Computed values

Task: estimate the r2SCAN result for IrRu4V5 (P4/mmm).
Answer: Curie temp. 142 K

Q: What does r²SCAN+SOC give for Al2Pt9Cr (P4/mmm)?
A: The magnetic anisotropy energy density is 1.08 MJ/m³ and the MCA energy is 1.2 meV per magnetic atom.